DFT results

Compound	Symmetry	System	Method	Remark	Result
the gas-phase silylation RhH(CO)4 + Si2H6 → Rh(SiH3)(CO)4 + SiH4	-	-	r2SCAN-D4//ωB97X-D3(BJ)	not checked against measurements	reaction enthalpy at 298 K -41.5 kJ/mol
Ru (0001), bare	-	reaction RuCp2 → C10H9Ru* + H* (by C-H scission; RuCp2 = bis(cyclopentadienyl)ruthenium) at a full inhibitor layer of butanal (bound by butanal → C4H7O* + ½ H2; 3.8 per nm²), surface cell area 1.57 nm², p = 10 Pa	transition-state theory on r2SCAN+rVV10	not checked against measurements; assumes that the H is carried off; the inhibitors move aside, over an unknown barrier; with estimated vibrations	log10 of the net rate per site in s⁻¹, ignoring competing reactions (150 °C) -12.1; log10 of the net rate per site in s⁻¹, ignoring competing reactions (250 °C) -9.9; log10 of the net rate per site in s⁻¹, ignoring competing reactions (350 °C) -8.3
OH on the clean rutile SnO2(110) surface	-	molecularly adsorbed at 0.78 per nm²	r2SCAN+rVV10	-	deformation energy of the surface 0.71 eV; deformation energy of the adsorbate 0.00 eV; interaction energy of the deformed adsorbate and surface -2.43 eV; nonlocal dispersion term of the adsorption energy -0.14 eV; zero-point energy change on adsorption 0.13 eV; highest harmonic wavenumber of the adsorbate 3770 cm-1
the gas-phase reaction Sc(NEtMe)3 + NH3 → Sc(NH2)(NEtMe)2 + HNEtMe	-	-	PBE0-D3(BJ)	not checked against measurements	reaction enthalpy at 298 K 2.2 kJ/mol; reaction entropy at 298 K and 1 bar 43 J/(mol K)
beta-Si3N4	P6_3/m, hexagonal	pair made of a substitutional C impurity at the N site and an interstitial H atom, charge -1, spin 1/2, on the N site with 3 Si at a mean 1.74 Å, about Cs symmetry, nucleus: Si with 4 N at 1.70 to 1.73 Å, 3.12 Å from the atom with the most spin	r2SCAN on HSE06 geometries	this charge is never the stable one	net spin on the atom (in its Voronoi cell) 0.033 electrons
non-crystalline In–Ga–Zn oxide with [In]:[Ga]:[Zn] = 4:1:1	-	In atom (bonded to 6 O; 3.63 Å from the defect) at interstitial H (charge +1; as a hydroxyl; nearest metals In at 2.6 Å, In at 2.6 Å, In at 2.7 Å, In at 3.2 Å and In at 3.5 Å)	HSE06 on r2SCAN geometries	such values missed their lab check, which had only other elements; a learned potential made the glass; the structure isn't a minimum in HSE06	quadrupole coupling C_Q of ¹¹⁵In 168 MHz
Ni5Al3	Cmmm	0.2 at.% excess Al, with the a axis shorter than b	RPBE + dilute-defect thermodynamics	the same calculation in r2SCAN missed its lab check on diffusion in compounds; a lower form of the defect may exist	effective activation energy at 300 °C of diffusion by the Ni antisite-vacancy pair, formation plus migration (along c) 3.82 eV
In_4 cluster adsorbed on Mo(110)	-	without surface reaction	r2SCAN+rVV10	this method missed its lab check; a larger cell may hold a lower, longer shape	energy of the heaped or upright form less the flat-lying form 1.21 eV
the third transition state in the aqueous cleavage of the Ti-O bond of Ti(OH)3-OTi(OH)3 (a cluster model of TiO2) by two HF	-	3 further explicit waters, etchant at 1 mol/L, its parts already together, a path on which the metal first binds the new group; at this point: Ti-F forms and 2 H transfers	B3LYP-D4/C-PCM	-	Ti-O distance (bond to the leaving group) 1.791 Å; magnitude of the imaginary frequency 87 cm-1; Ti-F distance (forming bond) 2.840 Å; angle between the forming bond and the bond to the leaving group 76 degrees
gaseous WOS	-	name: oxosulfidotungsten	ωB97M-V//ωB97X-D3(BJ)	a ground state's spin is unsure; spin-contaminated	ground-state spin multiplicity 1
gas-phase reaction Se(NEtMe)2 → SeH(NEtMe) + MeN=CHMe	-	-	r2SCAN-D4//PBE0-D3(BJ)	not checked against measurements	reaction enthalpy at 298 K 32.4 kJ/mol
gas-phase reaction AlH(CH3)F → AlF + CH4	-	-	CCSD(T)//PBE0-D3(BJ)	the same calculation in ωB97M-V missed its lab check on main-group barriers	activation enthalpy at 298 K (one step) 349.9 kJ/mol
AlN:Yb (16.7 cat%), layered hexagonal structure with the layers fixed flat	-	cell and ions relaxed to zero stress, single Al40Yb8N48 SQS cell	LDA	not checked against measurements	lattice constant a 3.372 Å; lattice constant c 4.279 Å
AlN (wurtzite), Mg content 25% and Sn content 25% of cation sites	-	cell and ions relaxed to zero stress, single Al24Mg12Sn12N48 SQS cell	HSE06	this method missed its lab check	theoretical band gap (counting any defect levels) 2.12 eV
P21/c monoclinic phase of Hf0.5Zr0.5O2 with Ga dopants at 6.25% of cation sites and charge-neutralizing O vacancies at 1.56% of sites	-	Hf15Zr15Ga2O63 SQS supercell, one configuration, matched to the polar phase's (111) plane at +2% biaxial strain, own lowest-energy orientation	r2SCAN+rVV10	-	effective coordination number of O 3.3; mean bond length of O 2.115 Å
MoSi2	I4/mmm, tetragonal	Sn dissolved, chemical-potential range limited by precipitation of the pure elements or by vacancies forming spontaneously, without other compounds as competing phases	PBEsol on r2SCAN geometries	not checked against measurements; may not be converged with the cell's size; a lower, disordered structure isn't counted; this route is in doubt	equilibrium activation energy of diffusion as an interstitial, from its most stable site (Mo-rich) 8.47 eV; equilibrium activation energy of diffusion as an interstitial, from its most stable site (Si-rich) 7.57 eV
gas-phase reaction Zr(NMe2)3(NEt2) → Zr(NHEt)(NMe2)3 + C2H4	-	-	transition-state theory on ωB97M(2)//PBE0-D3(BJ)	not checked against measurements	log10 of the high-pressure rate constant in s⁻¹ (200 °C) -17.2; log10 of the high-pressure rate constant in s⁻¹ (300 °C) -11.9; log10 of the high-pressure rate constant in s⁻¹ (400 °C) -8.1
solid Ga(PMe3)Cl3	-	molecular crystal, space group P21/m, 2 formula units per primitive cell, hypothetical packing copied from the Al analogue	PBE0-D4//rev-vdW-DF2	the same calculation in rev-vdW-DF2 missed its lab check on differences between like compounds	static sublimation energy (no vibrations) 123.2 kJ/mol; sublimation enthalpy at 298 K 118.4 kJ/mol; D4 dispersion part of the static sublimation energy 87.2 kJ/mol
AlN (wurtzite), Zn content 16.7% and Zr content 16.7% of cation sites	-	(0001) thin film under +1% biaxial strain, one quasirandom Al32Zn8Zr8N48 supercell, monodomain state	r2SCAN+rVV10	not checked against measurements	piezoelectric constant e33 2.37 C/m²; piezoelectric constant e31 -0.62 C/m²; piezoelectric constant e15 -0.25 C/m²; piezoelectric constant e31,f of a clamped film -1.80 C/m²
ligand-exchange pathway from MoF6 + SiCl4 to MoClF5 + SiCl3F in the gas phase	-	-	transition-state theory with Eckart tunneling on PBE0-D3(BJ)//ωB97X-D3(BJ)	not checked against measurements	log10 of the rate constant in cm³ molecule⁻¹ s⁻¹ (100 °C, high-pressure limit) -32.0; log10 of the rate constant in cm³ molecule⁻¹ s⁻¹ (200 °C, high-pressure limit) -28.4; log10 of the rate constant in cm³ molecule⁻¹ s⁻¹ (300 °C, high-pressure limit) -25.9; log10 of the rate constant in cm³ molecule⁻¹ s⁻¹ (400 °C, high-pressure limit) -24.2
rutile TiO2 supercell (8 formula units) with 1 Zr substituting for Ti	-	(001)-oriented film under +2% biaxial strain, space group C2, axes of the ideal rutile cell with a ≤ b	LDA	the same calculation in PBEsol on the r2SCAN+rVV10 structure missed its lab check	optical permittivity along a 6.61; optical permittivity along b 6.61; optical permittivity along c 8.16
a single C adatom on bare AlN(10-10)	-	-	transition-state theory on HSE06//r2SCAN+rVV10 with r2SCAN+rVV10's prefactor	the same calculation in r2SCAN+rVV10 missed its lab check on barriers	rate per path of hopping in the easiest direction (25 °C) 5.2e-26 s⁻¹; rate per path of hopping in the easiest direction (100 °C) 2.7e-18 s⁻¹; rate per path of hopping in the easiest direction (250 °C) 1.7e-09 s⁻¹; rate per path of hopping in the easiest direction (400 °C) 0.00013 s⁻¹
wurtzite ZnO	P63mc	Rh on Zn's site, with the pure elements as reservoirs	HSE06	a hybrid suits this metal reservoir poorly; not checked against measurements	formation energy with Fermi level in mid gap 3.47 eV; most stable charge with Fermi level in mid gap 0.00 e; formation energy with Fermi level at valence band top (charge +2) 1.26 eV; formation energy with Fermi level at valence band top (charge +1) 2.27 eV; formation energy with Fermi level at valence band top (charge 0) 3.47 eV
gas-phase reaction Ge(NMe2)4 + NH3 → Ge(NH2)(NMe2)3 + HNMe2	-	-	transition-state theory on r2SCAN-D4//PBE0-D3(BJ)	not checked against measurements; the barrier from the reactants' complex may be much higher	log10 of the rate per molecule in s⁻¹ under 100 Pa of the co-reactant (200 °C) -9.5; log10 of the rate per molecule in s⁻¹ under 100 Pa of the co-reactant (300 °C) -7.4; log10 of the rate per molecule in s⁻¹ under 100 Pa of the co-reactant (400 °C) -5.8
a-GaZnO (Ga:Zn = 1:1)	-	O atom (of a hydroxyl; neighbours Zn at 1.97 Å (which has 4 O), Zn at 1.98 Å (4 O), Zn at 2.26 Å (4 O); H at 0.973 Å; 0.97 Å from the defect) at interstitial H (charge -1; as a hydroxyl; nearest metals Zn at 2.5 Å, Ga at 2.6 Å, Zn at 2.6 Å, Zn at 2.6 Å and Zn at 2.6 Å)	r2SCAN	not checked against measurements; a learned potential made the glass; it may ionize in a larger cell; metals trap two of the electrons, and in HSE06 such forms are almost never as stable as charge +1; includes a lasting rearrangement of the glass; without the cell's charged background, about 0.2 eV higher per unit of positive charge; with the core hole its sign may differ	initial-state O 1s binding-energy shift (relative to its element's mean in the defect-free film) 0.69 eV; initial-state O 1s binding-energy shift (relative to the same atom without the defect) 0.50 eV
the product complex of the gas-phase silylation AlCl3 + SiH4 → Al(SiH3)Cl2 + HCl	-	singlet	PBE0-D3(BJ)//ωB97X-D3(BJ)	not checked against measurements	enthalpy at 298 K relative to the separated reactants 96.3 kJ/mol
aqueous cleavage of the Al-N bond of Al(OH)2(H2O)-NHAl(OH)2(H2O) (a cluster model of AlN) by NH2OH (by its O)	-	microsolvated by 3 extra waters, 1 mol/L etchant, metal binds the entering ligand first	B3LYP-D4/C-PCM	this method missed its lab check; the metal has fewer neighbors than in many solids, so may react far more easily than its film; the metal may hold too few waters; ωB97M-V's barriers on metals are below measured ones; forms with a further bridge, which can be much lower, were left out	Gibbs energy rise at 25 °C (between the two points that set ωB97M-V's barrier) 64.8 kJ/mol
amorphous Al2O3 with 7.2×10¹⁴ OH/cm²	-	reaction O-H* + MoCl5 → O-MoCl4* + HCl at a full inhibitor layer of trichloro(propyl)silane (bound by Si(nPr)Cl3 + H* → SiC3H7Cl2* + HCl; 2.7 per nm²), surface cell area 1.11 nm², p = 10 Pa	transition-state theory on HSE06-D3(BJ)//r2SCAN+rVV10	not checked against measurements; one patch of a glass that a learned potential made; the slab has a lower form; with estimated vibrations	Arrhenius activation energy of the reaction from the adsorbed state (400 °C) 1.28 eV; log10 of the rate constant of the reaction from the adsorbed state in s⁻¹ (400 °C) 2.3; log10 of the reverse rate constant in s⁻¹ (400 °C) 10.5; log10 of the reaction probability per collision (400 °C) -7.6
hydroxylated monoclinic ZrO2(-111), with 4.5 bridging OH per nm²	-	reaction OH* + aniline → NHPh* + H2O, 1.33 nm² cell, gas at 10 Pa	transition-state theory on optB88-vdW//r2SCAN+rVV10	not checked against measurements	Arrhenius activation energy of desorption of the gaseous product (250 °C) 1.08 eV; log10 of the rate constant of desorption of the gaseous product in s⁻¹ (250 °C) 6.5
otherwise clean Si(001)-(2×1) surface	-	reaction Cl* + H* → HCl(g) (recombinative desorption) at the two atoms of one dimer (Si-Cl and C-H), cell cross-section 2.36 nm² parallel to the surface	r2SCAN+rVV10	-	zero-point correction to the activation barrier -0.13 eV; zero-point correction to the reaction energy (to the separated products) -0.15 eV
rutile TiO2 with 2 Ba for Ti and 2 O vacancies in 8 formula units	-	lowest arrangement found, stress-free, space group Ima2, the ideal rutile cell's axes a ≤ b	PBEsol	the same calculation in PBEsol on the r2SCAN+rVV10 structure missed its lab check; the rutile cell is probably only metastable; the rutile cell is partly reconstructed; functionals give different space groups	optical permittivity along a 4.55; optical permittivity along b 4.55; optical permittivity along c 5.03
Cl atom elimination from RhCl4 upon gas-phase electron capture to leave the RhCl3⁻ anion	-	-	B2GP-PLYP-D3(BJ)//ωB97X-D3(BJ)	not checked against measurements; a ground state's spin is unsure	thermochemical threshold energy at 0 K -1.91 eV